compound & space group & method & result \\
\hline
MgSr$_8$ & I4/mmm & DFT (r2SCAN) & ρλ product along the least favorable axis 45.0 ×10⁻¹⁶ Ω m² \\
AuScAs$_2$ & P4/nmm & DFT (r2SCAN) & ρλ product along the least favorable axis 39.6 ×10⁻¹⁶ Ω m² \\
Zr3PdPt2Zn2In & Amm2 & DFT (r2SCAN) & ρλ product along the least favorable axis 38.8 ×10⁻¹⁶ Ω m² \\
Bi$_8$ZnBa$_4$ & Pmm2 & r2SCAN+rVV10 & ρλ product along the least favorable axis 283 ×10⁻¹⁶ Ω m² \\
Ga$_4$SrBa$_5$ & C2/m & DFT (r2SCAN) & ρλ product along the least favorable axis 133 ×10⁻¹⁶ Ω m²; charge-current spin polarization P$_j$ 13 % \\
ZnBi$_2$Ba$_3$O$_9$ & P-3m1 & DFT (r2SCAN) & ρλ product along the least favorable axis 205 ×10⁻¹⁶ Ω m² \\
PtSrSbO$_6$ & P312 & DFT (r2SCAN) & ρλ product along the least favorable axis 65.7 ×10⁻¹⁶ Ω m²; charge-current spin polarization P$_j$ -100 % \\
NiIr & C2/m & DFT (r2SCAN) & ρλ product along the least favorable axis 9.78 ×10⁻¹⁶ Ω m² \\
AgRhY & P6$_3$/mmc & DFT (r2SCAN) & ρλ product along the least favorable axis 16.9 ×10⁻¹⁶ Ω m² \\
NiZnTe & R3m & r2SCAN+rVV10 & ρλ product along the least favorable axis 83.3 ×10⁻¹⁶ Ω m² \\
Ni$_3$FeP$_2$ & Ibam & DFT (r2SCAN) & ρλ product along the least favorable axis 43.8 ×10⁻¹⁶ Ω m² \\
GaZn$_4$Ag & C2/c & DFT (r2SCAN) & ρλ product along the least favorable axis 14.5 ×10⁻¹⁶ Ω m² \\